Computed values

Calculations on CaB2C2 [I4/mcm] with AM05 yield a mean electron mass of 0.52 electron masses.
Calculations on monoclinic Sc₆O₅ [C2/m, No. 12] with GGA-PBEsol yield a transverse speed of sound in a polycrystal of 4.559 km/s and an elastic Debye temperature of 662.6 K.
With HSE06+D3, we obtain for trigonal AlGeS₃ [P-31m, No. 162] a volume of 20.5 Å³ per atom.
Calculations on a neutral Li-on-Ca antisite in LiCaCl3 [R3c] (40-atom cell, from the pure elements) with SevenNet-l3i5 (machine-learned potential) yield a defect formation energy of 3.22 eV.
With HSE06, we obtain for tetragonal Ca₂Rh₄Sn₃Sb [P-4m2, No. 115] a density of states within about 0.4 eV of the Fermi level of 0.383 states/eV per atom.
With BEEF-vdW, we obtain for a chlorine-on-selenium substitution (site 1 of 3) in monoclinic ordered Cd₀.₂Hg₀.₈Se₀.₆Te₀.₄ [C2, No. 5] (1 in 9) (remark: doubtful: it includes the strain energy of another functional's geometry) a substitution energy of -0.48 eV.
With HSEsol, we obtain for a tetragonal Ti₅Ru₄Al(110) slab [P4/mmm, No. 123] (6.5 Å film) a density of states within about 0.2 eV of the Fermi level of 0.546 states/eV per atom.
Calculations on ZnSbI [P21/m] with mTASK yield a theoretical band gap of 1.35 eV.
Calculations on trigonal GaAl₅P₄As₂ [P3m1, No. 156] with LDA yield a theoretical widest gap near the Fermi level of 1.092 eV and a theoretical gap between filled and empty levels of 1.092 eV.
Calculations on monoclinic Ni₄AgPdSn₈ [C2/m, No. 12] with r²SCAN yield a volume of 19.4 Å³ per atom.
Calculations on ScZn2Ge [P4/mmm] with r²SCAN yield a lattice constant a of 3.944 Å and a lattice constant c of 4.194 Å.
With GGA-PBEsol, we obtain for the (10-10) surface of Y3Au5 [P-62m] (12.6 Å film) a density of states within about 0.2 eV of the Fermi level of 0.722 states/eV per atom.
Calculations on a 2D form of monoclinic Co₂TeO₃Cl₂ [P2₁/m, No. 11] (2 layers) with PBEsol+DMFT yield a largest lasting moment of a d shell in the paramagnet of 2.882 μB and a largest instantaneous moment of a d shell of 2.905 μB.
Calculations on a neutral vacancy on the scandium sublattice in rhombohedral ScTi₂VO₆ [R3, No. 146] (40-atom cell) with GGA-PBEsol yield a density of states within about 0.4 eV of the Fermi level of 0.476 states/eV per atom, a spin polarisation near the Fermi level of 14.80 %, a net spin moment of the cell of 10.94 μB and a largest spin moment on one atom of 1.786 μB.
Calculations on a 2D form of monoclinic ordered ZrSnS₃.₅Se₀.₅ [Pm, No. 6] (1 layer) with rVV10 yield a cleavage energy of 0.36 J/m².
Calculations on the (001) surface of Y2Zr2N3 [C2/m] (5.5 Å film) with r²SCAN+D3(BJ)-ATM+SOC yield a density of states within about 0.2 eV of the Fermi level of 0.912 states/eV per atom.
With HISS, we obtain for a 2D form of trigonal MnSbTe [P3m1, No. 156] (3 layers) a largest spin moment on one atom of 4.044 μB.
With GGA-PBEsol, we obtain for orthorhombic BaCa₂Ti₃F₁₈ [Immm, No. 71] a volume of 18.9 Å³ per atom.
Calculations on V3FeN [Cmcm] with GGA-PBEsol yield a volume of 10.7 Å³ per atom.
Calculations on a molybdenum-on-zirconium substitution (site 2 of 2) in rhombohedral SrHfZr₂N₄ [R3m, No. 160] (1 in 8) with GGA-PBEsol (remark: doubtful) yield a substitution energy of 3.04 eV.
Calculations on rhombohedral Co₃Cu₅ [R-3m, No. 166] with MEAM (force field) yield a bulk modulus of 180 GPa.
Calculations on monoclinic ordered KNaZn₁.₅Cd₀.₅BiSb [Cm, No. 8] with r²SCAN yield an energy of mixing from KNaCd2BiSb and KNaZn2BiSb in the P3m1 structure of 11.40 meV/atom.
Calculations on YbPt2B [P6222] with r²SCAN (remark: doubtful: the average over energy may be far from the value at the Fermi level itself, and can even change the other way) yield a density of states within about 0.4 eV of the Fermi level of 3.856 states/eV per atom.
Calculations on a (100)-oriented film of Ba₃Al₂Sn₂ (about 11 Å thick, with Cd for the outermost Al) with HSE06 yield a work function of 3.19 eV.
With mBEEF, we obtain for monoclinic TiMo₂NbTe₇Se [Pm, No. 6] (remark: doubtful: it includes the strain energy of another functional's geometry) an energy of mixing from TiMo2NbSe8 and TiMo2NbTe8 in the Pmm2 structure of 9.383 meV/atom.
Calculations on rhombohedral Ca₂Mg₃Pd [R-3m, No. 166] with MS-B86bl (remark: doubtful: it includes the strain energy of another functional's geometry) yield an energy of formation of -0.26 eV per atom.
Calculations on a gold-on-silver substitution in trigonal AgInP₂Se₆ [P-31c, No. 163] (1 in 4) with HSE06+D3(BJ) yield a theoretical widest gap near the Fermi level of 1.264 eV and a theoretical gap between filled and empty levels of 1.264 eV.
With r²SCAN, we obtain for a neutral manganese-on-platinum antisite in tetragonal MnPtNi₂ [P4/mmm, No. 123] (32-atom cell) a mean outward shift of the defect site's first shell of neighbours of -0.013 Å and a largest shift of a host atom of 0.040 Å.
With r²SCAN, we obtain for a monoclinic Ag₂Cu₇(100) slab [C2/m, No. 12] (20.8 Å film) a mean distance to the nearest neighbour of 2.521 Å, a distance between the film's outermost nuclei of 18.95 Å and a shortest distance between two atoms of 2.444 Å.
With GGA-PBEsol, we obtain for Se substituting for Br in Li2TlSbBr6 [R-3] (1 in 18) a theoretical widest gap near the Fermi level of 2.020 eV and a theoretical gap between filled and empty levels of 0.000 eV.
With HSE06, we obtain for a neutral germanium self-interstitial in orthorhombic ordered Ge₀.₆Si₀.₄ [Imm2, No. 44] (30-atom cell, Ge-rich) (remark: doubtful: it includes the strain energy of another functional's geometry) a defect formation energy of 4.66 eV.
With SevenNet-l3i5 (machine-learned potential), we obtain for orthorhombic BaScAuTe₃ [Cmcm, No. 63] an energy of formation of -1.14 eV per atom.